Simulation summary

formula & space group & case & method & remark & result & measured \\
\hline
NaGaGeO4 & I-4 & - & DFT-PBEsol & - & volume per atom 14 A^3/atom & - \\
CsKF2 & R-3m & - & DFT-HSE06 & - & ρ 3.725 g/cm³; average nearest-neighbor distance ⟨d$_{NN}$⟩ 2.811 Å; a 4.030 Å; c 19.97 Å; average Cs-site bond length (6 nearest neighbors) 2.973 Å & - \\
PrAgGa2Al & I-4m2 & - & DFT-r2SCAN & - & DOS within ~0.2 eV of E$_F$ 0.940 states/eV per atom; electron spin polarization in an energy window around E$_F$ 71.52 %; maximum local spin moment 2.208 μ_B & - \\
AsGa$_2$InN$_2$ & P3m1, #156 & +3.6% (10$\bar{1}$0) biaxial strain, out-of-plane dimension fixed & DFT-r2SCAN & - & average nearest-neighbor distance ⟨d$_{NN}$⟩ 2.078 Å; shortest N nearest-neighbour distance 1.965 Å; longest N–neighbour distance in the first coordination sphere 2.232 Å & - \\
FeGeK$_2$Te$_4$ & I$\bar{4}$2m, #121 & ε_[001] = -1%, uniaxial & DFT-PBEsol & - & volume per atom 31 A^3/atom & - \\
IrPbRhTi & I$\bar{4}$m2, #119 & - & DFT-HSE06 & - & calculated band gap 0.0 eV & - \\
monoclinic NiP$_2$ & - & - & DFT (LDA) & doubtful: it includes the strain energy of another functional's geometry & formation enthalpy -0.4 eV per atom & formation enthalpy -129.3 kJ/mol (298 K, relative to white phosphorus) \\
Br$_2$CY$_2$ & R$\bar{3}$m, #166 & applied [11$\bar{2}$0]–[0001] shear of +2.4% & r²SCAN+rVV10 & - & calculated band gap 1.1 eV & - \\